Sc₂AgCu₂ (space group I4/mmm, #139); HSE06 hybrid DFT; mean density of states in a window of roughly ±0.2 eV centred on EF 0.376 states/eV per atom
Si2C3 (space group Imma), +1.6% biaxial strain in the (010) plane; GFN1-xTB (tight binding) (remark: doubtful: the k-mesh, or the interpolation on it, may be too coarse); mean density of states in a window of roughly ±0.2 eV centred on EF 0.212 states/eV per atom